First-principles data

formula & space group & case & functional & remark & result \\
\hline
bixbyite indium sesquioxide & Ia$\bar{3}$ & (Ge$_{In}$–F$_{i}$) defect complex, charge 0, on the In site with 6 O at 2.18 Å, atom: O with 1 Ge at 1.94 Å and 3 In at 2.18 to 2.29 Å, 1.9 Å from the defect & PBEsol ΔSCF on r2SCAN geometries & such values missed their lab check & O 1s core-level shift relative to the perfect crystal 0.36 eV \\
low quartz (silicon dioxide) & - & B$_{i}$, charge +2, spin 1/2, about C1 symmetry, nucleus: O with 2 Si at 1.61 to 1.62 Å, 3.14 Å from the atom with the most spin & HSE06 hybrid DFT & this charge is never the stable one & ¹⁷O HFC principal value A$_{ii}$ (lowest in magnitude) -13.6 MHz; oxygen-17 hyperfine interaction tensor eigenvalue with the middle absolute value -13.7 MHz; largest-magnitude principal value of the ¹⁷O hyperfine tensor -20.0 MHz; core correction A$_{1c}$ to the ¹⁷O Fermi-contact hyperfine coupling 1.19 MHz \\